Formula  Space group  Case  Method  Remark  Result
monoclinic HfO2  P21/c  La on Hf's site next to W on Hf's site, in its lowest form at each charge  r2SCAN  the supercell may bias an open shell's anisotropy; not checked against measurements  dE_f/dε_∥ ((001) biaxial strain, tension positive, charge state -1, EF = E_VBM) -233 meV/%; slope of defect formation energy vs. tensile strain, uniaxial stress along [100], charge -1, Fermi level at the valence band edge -117 meV/%
reaction Ru(hfac)2(CO)2* + H* → Ru(hfac)(CO)2* + Hhfac* on Ru(0001) precovered with 5.0 H per nm²  -  1.59 nm² cell, Hhfac: hexafluoroacetylacetone (enol), hfac: hexafluoroacetylacetonate  harmonic transition-state theory on optB88-vdW//rev-vdW-DF2  the same calculation in rev-vdW-DF2 missed its lab check on clean surfaces' barriers; the layer rearranges into a higher form than its reference, and a lower one may exist; the search may have missed a lower arrangement of the layer; DFT didn't follow the whole path; may be too fast, as any rise to the separated fragments isn't counted  log10(kf/s⁻¹) at 200 °C, per site at unit coverages 1.3; log10(kf/s⁻¹) at 300 °C, per site at unit coverages 3.5; log10(kf/s⁻¹) at 400 °C, per site at unit coverages 5.1
Co(C2O4)2(H2O)2⁻ (aq)  -  octahedral, singlet, ligand bound by 4 carboxyl O; ligand, in any protonation state: oxalate  B3LYP-D4/C-PCM with no outer waters  -  oxygen–hydrogen bond length for the most positive hydrogen 0.974 angstrom; vibrational ZPE 279.2 kJ mol⁻¹; CN(Co) 6
antiparallel bilayer of GaSe-type InS on SnSe2 in AbC BaaB stacking  -  atomic planes listed from the bottom, A/B/C for anions, layers strained to share one in-plane unit cell  rev-vdW-DF2  not checked against measurements  potential step (top vacuum minus bottom vacuum) -34.8 mV; interlayer shear mode (SM) frequency for rigid layers 14.7 cm^-1; ω_LBM (rigid layers) 25.5 cm^-1
Mg-W co-doped wurtzite AlN with 25% Mg and 8.33% W on the cation sites  -  stress-free, Al32Mg12W4N48 SQS supercell, one configuration  r2SCAN  the same calculation in HSE06 missed its lab check  theoretical E_gap (counting any defect levels) 0.68 eV
clean (-111) face of ZrO2 in the monoclinic phase  -  surface Zr atom (bonded to 6 O, and to O of the adsorbate; 1.4 Å below the adsorbate-free surface's top heavy atom) beside reacted SiMe3(OMe) (split into C3H9Si (on O) and CH3O (on Zr)), areal coverage of 0.75 per square nanometer  r2SCAN+rVV10  other products may be lower  length of the shortest zirconium–oxygen bond 2.04 angstrom; distance from Zr to its farthest bonded O neighbor 2.28 angstrom; Zr–O bond length to the adsorbate 2.14 angstrom
the reaction SiF3CH3* → SiF2CH3* + F* on Si-terminated HfSi(210) (axes b < c < a)  -  -  r2SCAN+rVV10//rev-vdW-DF2  not checked against measurements  ΔE_rxn (species adsorbed separately) -0.44 eV
fragmentation of an isolated Ru(CO)3(PH3) molecule into Ru(CO)3⁻ and PH3 upon electron attachment  -  -  CCSD(T)//ωB97X-D3(BJ)  not checked against measurements; some of this molecule's thresholds have a large triples correction  thermodynamic energy threshold E_thr at 0 K -0.19 eV
adsorbed F atom on CoSi(100) with mixed Co–Si termination  -  F areal density 1.3 nm⁻², minimum-energy site  BEEF-vdW on rescaled rev-vdW-DF2 geometries  the same calculation in rev-vdW-DF2 missed its lab check on pure metals; the clean slab may be magnetic  adsorption energy of F from gaseous HF with release of ½ H2(g), negative for exothermic adsorption -1.17 eV
gaseous IrO  -  name: iridium monoxide  binary-encounter-Bethe (BEB) theory on G0W0 levels//ωB97X-D3(BJ)  not checked against measurements; a ground state's spin is unsure  electron-impact total ionization cross section (TICS) at 70 eV 8.82 Å²; electron-impact total ionization cross section (TICS) at 100 eV 8.62 Å²; electron-impact total ionization cross section (TICS) at 200 eV 7.00 Å²; electron-impact total ionization cross section (TICS) at 500 eV 4.23 Å²; electron-impact total ionization cross section (TICS) at 1000 eV 2.59 Å²
Ru-for-Ni substitution at the NiAl(110)‖bcc-Ta(110) coincidence interface  -  one solute per 0.70 nm² of interface, lattice-matched at 2:3 surface cells with a 0° twist, mismatch strain of 0.1% and 0.1% taken up by Ta  PBEsol  the same calculation in r2SCAN missed its lab check; an idealized interface, with no sites tried inside the Ta; the conductor would break within itself first  change in Griffith work of interfacial separation per solute atom (Rice-Wang, negative if embrittling), solute on the tantalum fracture surface 1.35 eV
clean β-Ga2O3(010) surface  -  surface O atom (bonded to 2 Ga, and to Si of the adsorbate; level with the adsorbate-free surface's top heavy atom) beside reacted SiH2I2 (split into SiH2 (on O) and 2 × I (on Ga)), areal coverage of 0.73 per square nanometer  r2SCAN+rVV10  the surface is metastable, as it has a lower form; other products may be lower  length of the shortest oxygen–gallium bond 1.90 angstrom; distance from O to its farthest bonded Ga neighbor 2.08 angstrom; O–Si bond length to the adsorbate 1.66 angstrom
amorphous indium gallium zinc oxide with an atomic ratio of In:Ga:Zn = 3:2:1  -  O atom (bonded to 2 In and 2 Ga; 2.51 Å from the defect) at an O vacancy holding one H (charge -1; as H on metal; the missing O was bonded to 2 In and 1 Ga; nearest metals Ga at 1.9 Å, In at 2.3 Å, In at 2.3 Å, In at 3.3 Å and In at 3.5 Å)  r2SCAN  not checked against measurements; a learned potential made the glass; it may ionize in a larger cell; metals trap two of the electrons, and in HSE06 such forms are almost never as stable as charge +1; without the cell's charged background, about 0.2 eV higher per unit of positive charge; with the core hole its sign may differ  initial-state chemical shift of the O 1s binding energy from its mean in the defect-free film -0.13 eV; initial-state O 1s core-level binding energy shift relative to the same atom in the defect-free structure 0.06 eV
HfO2 on SiO2/Si(001)  -  Si atom (bonded to 4 Si at 2.36 to 2.39 Å; 5.6 Å from the defect's centre; 1.8 Å into the Si from the Si/SiO2 interface at the channel's upper face) at interstitial H (charge -1; 1.4 Å into the amorphous SiO2 from the Si/SiO2 interface at the channel's upper face) in a stack  HSE06  one small model of the interface  ground-state IAO charge of Si -0.18 e
perovskite SrHfO3 with 1 Bi for Sr and 1 Li for Sr in 8 formula units  -  lowest arrangement found, stress-free, space group Pm, pseudocubic axes a ≤ b ≤ c, single domain at 0 K and fixed strain  r2SCAN+rVV10 with PBEsol's Born charges and ε∞  this method missed its lab check; a very soft mode makes the permittivity uncertain along one axis; the cell is polar, so this may be a frozen ferroelectric's response  mean static relative permittivity 42.9; εs along a 34.9; static permittivity εb 25.7; static dielectric constant along c 68.1
GaP (F-43m) with Se on 3.12% of the P sites (7.7×10²⁰ cm⁻³)  -  periodic array of neutral dopants, at the undoped r2SCAN lattice, no spin-orbit coupling  TASK on r2SCAN geometries  not checked against measurements; the sampled k-points may miss some valleys  EF − E_CBM of the pure host at equal electron concentration with a homogeneous compensating background charge 0.225 eV
CdTe  -  F dopant on a Te site, total spin moment of 1 μB in the 0 charge state and 0 μB in the -1 charge state  DD-r2SCAN  one charge is never the lowest (negative U); it has rearranged away from the named sites; such values missed their lab check  lattice relaxation energy in charge state 0, starting from the relaxed structure of charge state -1 0.53 eV; lattice relaxation energy in charge state -1, starting from the relaxed structure of charge state 0 0.74 eV
interstitial H in a stack of monoclinic HfO2(010) between TiN(001) electrodes with 3.7 more O per nm²  -  4.5 Å from the electrode's outer plane at interface 1, in the monoclinic HfO2, 9.4×10¹³ per cm²  LAK  one site in one model; only one void was searched; not checked against measurements  E_f at the electrode's EF (H2 molecule reference) 0.76 eV
α-cristobalite SiO2(101) with OSiMe3 and OH coverages of 2.4 and 2.4 nm⁻²  -  C atom (in a molecule with no bond to the surface; bonded to O and 2 C; one of 2 alike) of intact adsorbed 2,2,6,6-tetramethyl-3,5-heptanedione (enol), areal coverage of 0.61 per square nanometer  PBEsol ΔSCF on r2SCAN+rVV10 geometries  not checked against measurements; one of several forms of this termination  core-level C 1s binding-energy shift (relative to C bonded to O and 2 C in gaseous Hthd, a mean over 2 such atoms) -0.13 eV
the gas-phase abstraction SiH2I2 + Br → SiHI2 + HBr  -  -  transition-state theory with Eckart tunneling on CCSD(T)//ωB97X-D3(BJ)  this method's rates of abstraction were about tenfold off measurements; overstated, as the saddle lies below the reactants; its basis overbinds saddles with such heavy atoms, so the barrier is probably too low  log₁₀ of the second-order rate constant (cm³ molecule⁻¹ s⁻¹) in the infinite-pressure limit at 100 °C -11.0; log₁₀ of the second-order rate constant (cm³ molecule⁻¹ s⁻¹) in the infinite-pressure limit at 200 °C -11.0; log₁₀ of the second-order rate constant (cm³ molecule⁻¹ s⁻¹) in the infinite-pressure limit at 300 °C -11.0; log₁₀ of the second-order rate constant (cm³ molecule⁻¹ s⁻¹) in the infinite-pressure limit at 400 °C -11.0
dissociation of adsorbed SiH3OCH(CH3)2 into adsorbed CH3CH(CH3)O and SiH3 on Si/Ti-terminated C54-TiSi2(131) (axis setting a < b < c)  -  -  rev-vdW-DF2  not checked against measurements  ΔE_rxn (species adsorbed separately) -0.80 eV
the gas-phase ligand exchange SiH2(CH3)(N(CH3)2) + Al(CH3)3 → SiH(CH3)2(N(CH3)2) + AlH(CH3)2  -  -  ωB97M-V//ωB97X-D3(BJ)  not checked against measurements  singlet TS enthalpy relative to isolated reactants (T = 298 K) 51.0 kJ mol⁻¹
O vacancy near the SiO2/Al0.25Ga0.75N interface, polar faces of Al0.25Ga0.75N  -  1.1 Å into the amorphous SiO2 from interface 2, the N face, (000-1), of Al0.25Ga0.75N against SiO2, total charge 0, reaction: Si-Si + H2 → Si-H + H-Si  RPBE  one path at one site in one model; not checked against measurements  initial-state energy, EIS, with the lone neutral site and H2 in the gas phase as the energy zero 0.23 eV; TS energy referenced to the separated reactants, neutral site and gas-phase H2 2.72 eV; energy change from the isolated neutral site and gaseous H2 to the final state 1.15 eV
Ge-O bond breaking by HF(aq) in SiGe modeled as a GeH(SiH3)2-OH cluster  -  3 additional explicit water molecules, 1 M etchant, associative mechanism  ωB97M-V/SMD//B3LYP-D4  this method missed its lab check  complexation free energy at 25 °C (reactant complex minus separated reactants) 17.8 kJ mol⁻¹; ΔG‡(TS1) relative to separated reactants (Ge–F formation + 4 H transfers, 25 °C) 61.8 kJ mol⁻¹; ΔG(INT) vs. separated reactants (adduct, 25 °C) 2.2 kJ mol⁻¹; relative Gibbs energy of the post-reaction complex (25 °C, separated reactants as zero) 4.9 kJ mol⁻¹